Simulation summary

With B3LYP-D4/C-PCM with no outer waters, we obtain for aqueous [Co(SO4)(OH)(H2O)4] (octahedral, singlet, ligand bound by 1 sulfuryl O; ligand, in any protonation state: sulfate) a bond length from Co to the sulfuryl O of the ligand of 1.904 angstrom, a Co–O distance to the hydroxido ligand of 1.842 angstrom, a min. Co–water bond length of 1.925 angstrom and a longest Co–water bond distance of 1.981 angstrom.